- BeClF (I4̄, no. 82): DFT (r2SCAN) magnetic moment 0.00 μ_B/atom
- VSeCl (P3̄m1, no. 164): r²SCAN+rVV10 (remark: the magnetic order is undecided) magnetic moment 0.00 μ_B/atom
- SrPbI₄ (Imma, no. 74): r²SCAN+rVV10 formation enthalpy -1.32 eV per atom
- EuGa2 (Imma): DFT (r2SCAN) magnetic moment 2.36 μ_B/atom
- calcite-type CrBO₃: constrained RPA (on PBEsol's bands without spin) cRPA Hubbard U for the frontier d bands 3.4 eV, constrained-RPA Hund's rule coupling in the frontier d manifold 0.47 eV, correlation strength U/W of the frontier d bands from constrained RPA 3.09, ion-to-ion electron-transfer cost over the orbitals' spread due to hopping 3.91
- Sc2O2Se (P63/mmc): DFT (r2SCAN) V/N 14.3 A^3/atom
- BaCaCl₄ (P2/c, no. 13): r²SCAN+rVV10 calculated direct gap Eg^dir 6.03 eV
- BaPaOF5 (C2): DFT (r2SCAN) formation enthalpy -4.08 eV per atom
- BaCaHgAs₂ (I4̄m2, no. 119): r²SCAN+rVV10 magnetic moment 0.00 μ_B/atom
- Cu₄SiAs₂P₆ (C2/c, no. 15): hybrid DFT (HSE06) formation enthalpy -0.15 eV per atom
- C15 NbCo₂: DFT-PBE magnetic moment 0.00 μ_B/atom
- RuIr₂B₂ (R3m, no. 160): DFT (r2SCAN) formation enthalpy -0.23 eV per atom
- YBC (Cmcm): hybrid DFT (HSE06) crystal density 4.80 g/cm3, decomposition energy (negative if stable) 73 meV per atom
- TlRhF₃ (Pm3̄m, no. 221): DFT (r2SCAN) crystal density 7.89 g/cm3, E_coh per atom 3.66 eV per atom, density of states at the Fermi level 0.14 per eV per atom
- RbPd₃Pb₂ (P6/mmm, no. 191): the learned potential PET-MAD, at its own relaxed structure and not DFT's MLIP-relaxed volume 23.84 A^3/atom, E_f (MLIP) -0.256 eV per atom, MLIP-predicted energy above the convex hull of competing phases 83 meV per atom
- Cs₂AgFeCl₆ (Fm3̄m, no. 225): r²SCAN+U+rVV10 V/N 26.4 A^3/atom
- Y₂CrRu₃ (P6₃/mmc, no. 194): DFT (r2SCAN) V/N 17.8 A^3/atom
- TiRhSi (Pnma, no. 62): DFT (r2SCAN) V/N 14.3 A^3/atom
- SrSb2O6 (P63/mcm): DFT (r2SCAN) calculated direct gap Eg^dir 3.98 eV
- BaHgSe₂ (Amm2, no. 38): r²SCAN+rVV10 magnetic moment 0.00 μ_B/atom
- CoOs₃Ir₆ (P4/nmm, no. 129): DFT (r2SCAN) formation enthalpy 0.04 eV per atom
- Cs₄Mg₂MoP₄ (P4̄2m, no. 111): DFT (r2SCAN) magnetic moment 0.00 μ_B/atom
- Cs2CuSb (Cmcm): hybrid DFT (HSE06) calculated direct gap Eg^dir 1.83 eV
- Pb₂SI₂ (P4̄m2, no. 115): hybrid DFT (HSE06) calculated energy gap 1.77 eV
- LuMn₂Ge₂ (I4/mmm, no. 139): DFT-PBE magnetic moment 0.00 μ_B/atom
- CsCa₂Au₂ (I4/mmm, no. 139): DFT-PBE V/N 33.8 A^3/atom
- TlLuSe₂ (R3̄m, no. 166): hybrid DFT (HSE06) calculated direct gap Eg^dir 2.48 eV
- Fe₄Co₃Al (Im3̄m, no. 229): DFT (r2SCAN) maximum local magnetic moment 2.94 μB, saturation magnetization 2.09 T, absolute spin polarisation at the Fermi level 71 %, E(lowest non-FM order) − E(FM) 158.4 meV per magnetic atom
- CaNiAs (P-6m2): DFT (r2SCAN) magnetic moment 0.00 μ_B/atom
- Mg₃Pt₅O₁₂ (Cmmm, no. 65): DFT (r2SCAN) V/N 11.1 A^3/atom
- EuTaWO₆ (P4mm, no. 99): the free ion's multiplets 300 K effective moment of the f-block ion in the free-ion limit 7.9 μB
- BeTe (F-43m): diffusion Monte Carlo on cohesion (with LDA's fixed nodes, against r²SCAN) DMC correction to the cohesive energy -0.10 eV per atom